- LiLuTe₂ (space group P3̄m1): LDA volume 25.3 Å³ per atom